DFT results

[rev-vdW-DF2//r2SCAN+rVV10] Ag(100) + 0.8 O/nm² (adsorbed on the bare surface), 1.33 nm² cell (remark: r2SCAN+rVV10 missed its lab check on level shifts): work function Φ = 4.68 eV, modification-induced work function change, ΔΦ = 0.15 eV
[PBEsol on rescaled r2SCAN geometries] Pd₂Al₃ in P3̄m1, #164, free-standing [101̄0] NW (diameter 1.03 nm), 38 atoms per repeat, as Al22Pd16 (remark: this method missed its lab check on elements' work functions): work function = 4.39 eV
[rev-vdW-DF2] adlayer of EtCp on Al-terminated Ni2Al3(10-11), 1.93 nm² cell: work function for an areal density of 2.1 adsorbates per nm² = 3.38 eV, Bader net charge per adsorbed species (mean) at 2.1/nm² = -1.99 e, work function for an areal density of 2.6 adsorbates per nm² = 3.53 eV, Bader net charge per adsorbed species (mean) at 2.6/nm² = -1.27 e, work function for an areal density of 3.1 adsorbates per nm² = 3.48 eV, Bader net charge per adsorbed species (mean) at 3.1/nm² = -1.19 e